DFT results

gaseous AlH, name: aluminium monohydride / ωB97X-D3(BJ) / ZPVE: 0.104 eV / harmonic frequency ω_e: 1681 1/cm
layered hexagonal (held flat) AlN with Lu on 16.7% of the cation sites, clamped to the wurtzite phase's (0001) plane at -1% biaxial strain, one quasi-random Al40Lu8N48 cell / r²SCAN+rVV10 / crystal volume per cation-sublattice site: 20.20 Å³ / axial ratio c/a: 1.458 / half the trace of the in-plane stress tensor (tensile positive): -34.8 GPa
the gas-phase dissociative electron attachment e⁻ + AlMe(NH3) → Al(NH3) + CH3⁻ / ωB97M-V//ωB97X-D3(BJ) (remark: not checked against measurements; a structure keeps a stray imaginary mode) / reaction threshold energy from thermochemistry at 0 K: 3.00 eV
transfer of one CH3CH(CH2)CH3 ligand from adsorbed Al(CH3CH(CH2)CH3)2 to the Al/Ni-terminated NiAl(110) surface to leave adsorbed Al(CH3CH(CH2)CH3) / RPBE//rev-vdW-DF2 (remark: the saddle has no imaginary mode on a rigid slab) / barrier height from the adsorbed reactant to the transition state: 0.57 eV
TiO2 in the rutile structure with Sc on 2 of the Ti sites and 1 O site left vacant in 8 formula units, (101) film strained to lattice-match RuO2, minimum-energy configuration among those sampled, P1 space group / r²SCAN+rVV10 (remark: not checked against measurements) / avg. bond distance for Ti: 1.901 Å / minimum Ti bond distance d_min: 1.758 Å / ECoN(Ti): 5.2 / largest titanium shift from the ideal position: 0.39 Å / avg. bond distance for Sc: 2.080 Å / minimum Sc bond distance d_min: 2.041 Å
a-SiO2 terminated by OH at an areal density of 4.1 nm⁻², loss peak (mostly the C-H stretch of CH3 bonded to N) in the infrared difference spectrum (after less before, reacting groups only, field normal to the surface, 20 cm-1 line width) of the step O-H* + O-SiMe2(NMe2)* → (O)2SiMe2* + HNMe2 (earlier: SiMe2(NMe2)2 binds at O-H and loses NMe2 as HNMe2), lateral cell size 1.5 nm² / r²SCAN+rVV10 (remark: not checked against measurements; one small patch, and a learned potential made the glass; the product may have lower forms) / IR int. loss (normalized per cell, height-matched single line): 13 km/mol
wurtzite Al0.67Sc0.33N with Mg on 2.08% of the cation sites and O on 2.08% of the anion sites, stress-free, one quasi-random Al31Sc16MgN47O cell, uniform polarization reversal through the layered hexagonal structure / r²SCAN+rVV10 / cell volume per cation at the saddle point: 22.07 Å³ / c/a ratio at the transition state: 1.294 / calculated energy band gap (at the transition state): 2.2 eV
a-HfO2 with an OH site density of 6.7 sites/nm², full inhibitor layer of methanesulfonic acid (bound by MeSO3H + OH* → CH3SO3* + H2O), 4.2 molecules per nm² in a 1.19 nm² surface cell / HSE06-D3(BJ)//r²SCAN+rVV10 (remark: r2SCAN+rVV10 missed its lab check on layers' densities and losses; one patch of a glass that a learned potential made) / mean energy of reaction per molecule: -1.09 eV / reaction energy for returning the most weakly bound molecule to the layer: -0.38 eV
Si–O cleavage reaction Si(OH)3–OZr(OH)3 + F⁻ in water (zirconium silicate cluster model), microsolvated by 3 extra waters, 1 mol/L etchant, associative route / r²SCAN-D4/SMD//B3LYP-D4 (remark: this method missed its lab check; includes the metal's uptake of water; the metal may hold too few waters; forms with a further bridge, which can be much lower, were left out) / free energy of the pre-reaction complex with respect to the isolated reactants at 25 °C: -49.1 kJ mol⁻¹ / Gibbs free energy of the first transition state (Si-F bond formation) relative to the separated reactants at 25 °C: 22.8 kJ mol⁻¹ / ΔG(separated reactants → intermediate adduct) at 25 °C: -11.9 kJ mol⁻¹ / G(TS2) − G(separated reactants) for the Si–O bond-breaking step at 25 °C: 8.5 kJ mol⁻¹ / relative Gibbs energy of the post-reaction complex (25 °C, separated reactants as zero): -20.1 kJ mol⁻¹
SiO2/Si(111) interface, O atom (bonded to 2 Si at 1.60 to 1.66 Å with an angle of 150°; 3.7 Å from the defect's centre; 0.9 Å into the amorphous SiO2 from the interface) at a Si dangling bond (backed by three Si, a centre of the Pb family) (charge -1; 0.3 Å into the Si from the interface) in a stack / HSE06 ΔSCF (remark: atoms' shifts narrowly missed their lab check; one small model of the interface) / E_B − ⟨E_B⟩ for O 1s (average taken inside the amorphous SiO2 without the defect): -1.34 eV
monolayer H-MoTe2 on a polar monolayer of α-In2Se3, 2×2 on √3×√3 cells, rotated by 30°, the polar layer strained to fit, the polar layer's dipole away from H-MoTe2, which lies on its sixfold side / rev-vdW-DF2 (remark: not checked against measurements; rough, as the gap is nearly or fully closed) / valence band edge of H-MoTe2 relative to the vacuum below the polar layer: -4.461 eV / conduction band offset (H-MoTe2's edge minus the polar layer's): 1.182 eV / conduction band edge of H-MoTe2 relative to the vacuum below the polar layer: -3.310 eV
amorphous InGaZnO4, In atom (bonded to 6 O at 2.10 to 2.43 Å) (the lower in coupling of 2 such), defect-free, quenched sample 6 / r²SCAN with semicore states (remark: such values missed their lab check, which had only other elements; a learned potential made the glass) / ¹¹⁵In quadrupolar coupling constant C_Q: -178 MHz
Si dangling-bond defect of the Si_2O≡Si type near the interface of HfO2 on Si(001), 0.6 Å into the Si from interface 2, the lower (001) face of Si against HfO2, total charge +1, reaction: Si-H + H in a bond of the channel → bare Si + H2 / HISS + transition-state theory with a kT/h prefactor (remark: one path at one site in one model; the same calculation in HSE06 missed its lab check) / lg(k_f/s⁻¹), ZPE-corrected, at 125 °C: -1.9 / lg(k_f/s⁻¹), ZPE-corrected, at 400 °C: 4.4 / base-10 logarithm of the reverse rate constant (s⁻¹) including zero-point energy at 125 °C: 2.9 / base-10 logarithm of the reverse rate constant (s⁻¹) including zero-point energy at 400 °C: 7.2
Ti adatom layer on TiN(100) terminated by both N and Ti atoms, simulation cell of 1.07 nm² in the surface plane / RPBE//rev-vdW-DF2 (remark: not checked against measurements; lies above a mixture of thinner and denser layers in rev-vdW-DF2; the program warned about an electronic state) / average formation energy per adsorbed species at 7.5 per square nanometre, referred to solid titanium: 0.65 eV / average formation energy per adsorbed species at 13.0 per square nanometre, referred to solid titanium: 0.29 eV
pristine β-Si3N4(0001), C atom (bonded to 2 O and C, and to N of the surface) of intact adsorbed acetic acid, surface coverage 0.67 nm⁻² / r²SCAN ΔSCF on r²SCAN+rVV10 geometries (remark: not checked against measurements; the surface is metastable, as it has a lower form; at best metastable, as a reacted form is lower) / C 1s binding energy shift relative to C bonded to 2 O and C in gas-phase AcOH: -0.66 eV / initial-state contribution to the C 1s core-level shift relative to C bonded to 2 O and C in gas-phase AcOH: 1.48 eV / core-hole screening contribution to the C 1s binding energy shift with respect to C bound to 2 O and another C in gaseous AcOH: -2.14 eV
NO adsorbate on the Co/Si-terminated CoSi(100) facet / rev-vdW-DF2 / d(N_ads–Co_surf), shortest: 1.65 Å / intramolecular N–O bond length of the adsorbed species: 1.17 Å